First-principles data

hybrid DFT (HSE06) run on Hg2Si3S8 (space group P-4, No. 81) finished: computed VBM–CBM gap = 3.07 eV
DFT-PBEsol run on Ta4O (space group C2/m, No. 12) finished: compression modulus = 244 GPa
r2SCAN, quasi-harmonic to first order run on MgNiAl2 (space group Cmcm) finished: mean linear thermal expansion coefficient at room temperature from r2SCAN = 13.3 ×10⁻⁶ K⁻¹, average linear thermal expansion coefficient from 300 to 1000 K calculated with r2SCAN = 14.4 ×10⁻⁶ K⁻¹, r2SCAN Grüneisen parameter γ at room temperature = 1.51, α_V B_T (300 K, r²SCAN) = 3.64 MPa/K
r2SCANh, of the electrons alone, at long wavelengths run on Lu2Ge3O9 (space group P213) finished: index of refraction (n) = 1.692, Δn = 0.000
DFT (r2SCAN) run on K2Na4AlO3 (space group P-1, No. 2) finished: net magnetic moment μ = 0.00 μB per atom
hybrid DFT (HSE06) run on ReGa2Ge (space group P42/mnm, No. 136), temperature: 300 finished: lattice thermal conductivity along the c axis at room temperature (BTE, HSE06) = 6.46 W/m-K, increase in lattice thermal conductivity on isotopic purification at room temperature (HSE06) = 2.2 %
DFT (r2SCAN) run on CuBe2AlS4 (space group I-4, No. 82) finished: shear modulus G = 52 GPa, modulus of elasticity = 132 GPa
DFT (r2SCAN) run on Mg2SnN (space group P63/mmc, No. 194) finished: rms electron velocity at the Fermi level = 9.80 10⁵ m/s, plasma frequency ω_p along a = 7.37 eV, plasma frequency along the b axis = 7.37 eV, ħω_p,c = 1.88 eV